DFT results

Task: estimate the rev-vdW-DF2 result for COOH adsorbed on Rh(211) precovered with 5.6 CO per nm² (1.07 nm² cell).
Answer: nearest-neighbour O_ads–Rh_surf distance 2.13 Å, nearest-neighbour C_ads–Rh_surf distance 1.99 Å, maximum O-C bond length within the adsorbate 1.32 Å and internal O-H bond length of the adsorbate 0.98 Å